Calculated properties

formula	system	method	remark	result
TiN (100), bare	reaction [C6H6N]* + Ru(acac)2(CO)2 → [C6H6N]Ru(acac)2(CO)* + CO (Ru(acac)2(CO)2 = bis(acetylacetonato)dicarbonylruthenium) at a full inhibitor layer of aniline (bound by aniline → C6H6N* + ½ H2; 4.5 per nm²), in-plane cell area 1.78 nm²	r2SCAN+rVV10	not checked against measurements; from a constrained structure, not a true saddle	TS energy relative to separated reactants 5.44 eV; ΔE‡ (from the adsorbed state) 6.07 eV
Si(100)-(2×1), with one NH2 and one H on each dimer, and every NH2 on the same side of the row	reaction N-H* + Ru(EtCp)2 → N-Ru(EtCp)* + EtCpH (Ru(EtCp)2 = bis(ethylcyclopentadienyl)ruthenium) at a full inhibitor layer of butanethiol (bound by BuSH + NH2* → C4H9S* + NH3; 3.4 per nm²), less one molecule per cell,, 1.18 nm² cell	r2SCAN+rVV10	not checked against measurements	TS energy relative to separated reactants 2.29 eV; energy change of reaction from isolated reactants to adsorbed products 1.60 eV; net reaction energy with reactants and products at infinite separation 1.77 eV
clean Ir(111)	reaction MoO2Cl2 → MoO2Cl* + Cl* at a full inhibitor layer of butanethiol (bound by BuSH → C4H9S* + ½ H2; 5.7 per nm²), less one molecule per cell,, in-plane cell area 1.59 nm², pressure of the gas 10 Pa	transition-state theory on r2SCAN+rVV10	not checked against measurements; from a constrained structure, not a true saddle; the adsorbed precursor is ionized, so this holds only at about one per cell; the top may be a constrained point on the way into the layer; with estimated vibrations	Arrhenius Ea of the reaction from the adsorbed state at 400 °C 0.69 eV; log10 of the forward prefactor in s⁻¹ at 400 °C, with the adsorbed state as the initial state 12.2; log10(k/s⁻¹) from the adsorbed state at 400 °C 7.0; log10 of the forward rate per site in s⁻¹ at 400 °C, ignoring the reverse reaction 1.9
(2×2)-O/Ru(0001) with 1/4 ML of O at hcp sites	MoO2Cl2 adsorbed on a full inhibitor layer of butanethiol (bound by BuSH → C4H9S* + ½ H2; 5.7 per nm²), less one molecule per cell,, in-plane cell area 1.76 nm², pressure of the gas 10 Pa	transition-state theory on rev-vdW-DF2//r2SCAN+rVV10	not checked against measurements; it binds more strongly between the inhibitors; rates may be too high at low temperature; the reference layer relaxed to a lower form; with estimated vibrations	log10 of the equilibrium fractional coverage by the intact molecule at 400 °C, ignoring reactions -9.7
a-HfO2 with a surface OH coverage of 6.7 per nm²	Hf(NO3)4 adsorbed on a full inhibitor layer of aniline (bound by aniline + OH* → C6H6N* + H2O; 4.2 per nm²), in-plane cell area 1.19 nm², pressure of the gas 10 Pa	transition-state theory on rev-vdW-DF2//r2SCAN+rVV10	not checked against measurements; one patch of a glass that a learned potential made; with estimated vibrations	log10 of the equilibrium fractional coverage by the intact molecule at 250 °C, ignoring reactions -10.4
amorphous SiO2 dried to 1.4 free OH per nm², with strained Si atoms exposed	reaction [C6H5N]H* + Ru(EtCp)2 → [C6H5N]Ru(EtCp)* + EtCpH (Ru(EtCp)2 = bis(ethylcyclopentadienyl)ruthenium) at a full inhibitor layer of aniline (bound by aniline → C6H6N* + H*; 1.4 per nm²), less one molecule per cell,, in-plane cell area 1.45 nm²	ωB97M-V//r2SCAN+rVV10	not checked against measurements; one patch of a glass that a learned potential made; the slab has a lower form	TS energy relative to separated reactants 2.09 eV; energy change of reaction from isolated reactants to adsorbed products 0.95 eV; net reaction energy with reactants and products at infinite separation 2.20 eV
bare W(110)	reaction [C3H4F3S]* + MoCl5 → Cl* + [C3H4F3S]MoCl4 at a full inhibitor layer of CF3C2H4SH (bound by CF3C2H4SH → C3H4SF3* + ½ H2; 6.1 per nm²), 1.48 nm² cell, gas at 10 Pa	transition-state theory on r2SCAN+rVV10	not checked against measurements; from a constrained structure, not a true saddle; the final products' energy is unknown; the top may be a constrained point on the way into the layer; with estimated vibrations	log₁₀ of the net reaction rate per surface site (s⁻¹) at 250 °C, side reactions ignored -48.7; log₁₀ of the net reaction rate per surface site (s⁻¹) at 400 °C, side reactions ignored -38.2; log₁₀ of the net reaction rate per surface site (s⁻¹) at 550 °C, side reactions ignored -31.4
clean Cu(111)	reaction [C5H7N2]* + Ru(tmm)(CO)3 → [C5H7N2]Ru(tmm)(CO)2* + CO (Ru(tmm)(CO)3 = tricarbonyl(trimethylenemethane)ruthenium) at a full inhibitor layer of 1,3-dimethylimidazol-2-ylidene (bound by IMe → C5H7N2* + ½ H2; 3.4 per nm²), less one molecule per cell,, in-plane cell area 1.48 nm², pressure of the gas 10 Pa	transition-state theory on optB88-vdW//r2SCAN+rVV10	not checked against measurements; from a constrained structure, not a true saddle; with estimated vibrations	log10(k/s⁻¹) from the adsorbed state at 250 °C -19.0
a-Ta2O5 with a surface OH coverage of 4.7 per nm²	reaction MoCl5 → MoCl4* + Cl* at a full inhibitor layer of trimethoxy(propyl)silane (bound by Si(nPr)(OMe)3 + H* → SiC5H13O2* + CH4O; 1.6 per nm²), in-plane cell area 1.27 nm², pressure of the gas 10 Pa	transition-state theory on r2SCAN+rVV10	not checked against measurements; from a constrained structure, not a true saddle; in the adsorbed product the ligand only bridges to the surface; no saddle was found; one patch of a glass that a learned potential made; the product can fall back, so it assumes a further step that takes 1 s; the slab has a lower form; with estimated vibrations	log₁₀ of the net reaction rate per surface site (s⁻¹) at 250 °C, side reactions ignored -3.0; log₁₀ of the net reaction rate per surface site (s⁻¹) at 400 °C, side reactions ignored -5.4; log₁₀ of the net reaction rate per surface site (s⁻¹) at 550 °C, side reactions ignored -6.8
β-Si3N4(0001) (surface groups per nm²: 6.0 Si-H, 6.0 NH)	reaction Si-H* + Ru(tmm)(CO)3 → Si-Ru(CO)3(tmm·H)* (Ru(tmm)(CO)3 = tricarbonyl(trimethylenemethane)ruthenium), in-plane cell area 1.50 nm²	HSE06-D3(BJ)//r2SCAN+rVV10	r2SCAN+rVV10 missed its lab check on barriers; from a constrained structure, not a true saddle	ΔE‡ (from the adsorbed state) 2.16 eV; TS energy relative to separated reactants 1.53 eV
a-InGaZnO4 with a surface OH coverage of 6.9 per nm²	MoOCl4 adsorbed, in-plane cell area 1.16 nm²	r2SCAN+rVV10	not checked against measurements; includes a rearrangement of the surface; one patch of a glass that a learned potential made; the adsorbed molecule has a nearly broken bond; the slab has a lower form	non-dissociative adsorption energy (negative if bound) -2.63 eV
clean Co(0001)	dimethylbis(methylcyclopentadienyl)hafnium adsorbed, in-plane cell area 1.47 nm²	r2SCAN+rVV10	-	non-dissociative adsorption energy (negative if bound) -1.55 eV
clean Mo(110)	reaction MoO2Cl2 → MoOCl2* + O* at a full inhibitor layer of pyridine (bound by pyridine → C5H4N* + ½ H2; 4.6 per nm²), in-plane cell area 1.54 nm², pressure of the gas 10 Pa	transition-state theory on optB88-vdW//r2SCAN+rVV10	not checked against measurements; from a constrained structure, not a true saddle; other bonds change too; the adsorbed precursor is ionized, so this holds only at about one per cell; the inhibitors move aside, over an unknown barrier; the rate leaves out the wait in a deeper state, so may be far too fast; the top may be a constrained point on the way into the layer; the top may be too high; with estimated vibrations	log₁₀ of the net reaction rate per surface site (s⁻¹) at 550 °C, side reactions ignored 0.3
Cu2O(100) with 5.6 bridging OH per nm² (a model of copper's native oxide), carrying the product of O-H* + CoCp2 → O-Co(C5H5)* + CpH	reaction Co(C5H5)* + H2 → CoH* + CpH, 1.43 nm² cell	optB88-vdW//r2SCAN+rVV10	not checked against measurements; the precursor's own reaction is doubtful	energy change of reaction from isolated reactants to adsorbed products -0.20 eV
a-Al2O3 with a surface OH coverage of 7.2 per nm²	MoOF4 adsorbed on a full inhibitor layer of acetylacetone (enol) (bound by Hacac + OH* → C5H7O2* + H2O; 3.6 per nm²), less one molecule per cell,, in-plane cell area 1.11 nm²	transition-state theory on rev-vdW-DF2//r2SCAN+rVV10	not checked against measurements; one patch of a glass that a learned potential made; the slab has a lower form; with estimated vibrations	decadic logarithm of the molecular desorption rate constant in s⁻¹ at 250 °C 8.9; decadic logarithm of the molecular desorption rate constant in s⁻¹ at 400 °C 10.9; decadic logarithm of the molecular desorption rate constant in s⁻¹ at 550 °C 12.1
Si0.5Ge0.5(100)-(2×1) with the dangling bond of each dimer atom saturated by one H	reaction Ge-H* + RuCp2 → Ge-Ru(C5H5)* + CpH (RuCp2 = bis(cyclopentadienyl)ruthenium), in-plane cell area 1.22 nm²	r2SCAN+rVV10	not checked against measurements; one random arrangement of the alloy	energy change of reaction from isolated reactants to adsorbed products 1.08 eV; net reaction energy with reactants and products at infinite separation 1.92 eV; by-product desorption energy 0.83 eV